Simulation summary

amorphous Al2O3 with 7.2 OH per nm², reaction O-H* + MoCl5 → O-MoCl4* + HCl at a full inhibitor layer of butanoic acid (bound by nPrCOOH + OH* → C4H7O2* + H2O; 4.5 per nm²), less one molecule per cell,, 1.11 nm² cell / HSE06-D3(BJ)//r2SCAN+rVV10 (remark: not checked against measurements; an unconfirmed saddle; one patch of a glass that a learned potential made; the reference layer relaxed to a lower form; the slab has a lower form) / transition-state energy (relative to the separated reactants) 0.43 eV / activation barrier (from the adsorbed state) 1.91 eV / shift of the transition-state energy by the inhibitor (inhibited less uninhibited surface, each at its best site) 1.88 eV